Calculations on CH4 on CH3-precovered Ir(211) (8.2 CH3/nm²) (periodic surface cell of 1.09 square nanometres) with rev-vdW-DF2 yield a C-H bond length within the adsorbate of 1.10 Å.